First-principles data

Compound; Space group; Theory; Volume [Å³ per atom]
CaNi2Ge2; I4/mmm, #139; MACE-MPA-0 (machine-learned potential); 16.7